First-principles data

compound, case, theory, remark, ⁶⁹Ga isotropic hyperfine coupling [MHz], Ga-69 dipolar hyperfine constant A_dip (A∥ = A_iso + 2A_dip) [MHz]
α-gallium nitride, "Mn atom occupying a Ga lattice site next to a N vacancy (MnGa–VN), charge +1, spin 2, about Cs symmetry, nucleus: Ga with 4 N at 1.93 to 1.95 Å, 3.23 Å from the atom with the most spin, mean of 2 alike", DFT-HSE06, the isotropic part lacks core polarization, 16.1, 1.27